crystal; symmetry; theory; formation enthalpy [eV per atom]
Zr₂MoAu; Fm-3m, #225; BEEF-vdW; -0.23
PbCdBr₂I₂; C2/m, #12; DFT (LDA); -1.01
ZrV2B6; P6/mmm; DFT-r2SCAN; -0.78
Sr4PbTe3Se2; Cm; SevenNet-l3i5 (machine-learned potential); -1.59